Simulation summary

At the DFT-PBEsol level, Si-doped polar orthorhombic (Pca2_1) ZrO2 with Si on 6.25% of the cation sites and uncompensated vacancies on 1.56% of the O sites (zero stress, one Zr30Si2O63 special quasirandom structure (SQS)) (remark: not checked against measurements) shows an a lattice parameter of 5.269 Å, a cell length b of 5.034 Å and a c of 5.036 Å.

At the DFT (LDA) level, SrTiO3 in its perovskite form ((111) film at +1% biaxial strain, space group Cc, pseudocubic axes a ≤ b ≤ c) (remark: not checked against measurements) shows a unit cell parameter a of 3.868 Å, a unit-cell dimension b of 3.870 Å, a lattice constant c of 3.870 Å, a cell volume per formula unit of 57.92 Å^3, a mean metal–anion–metal bridging angle between octahedra of 170.1 degrees and a maximum angular distortion of the unit cell from 90° of 0.7 degrees.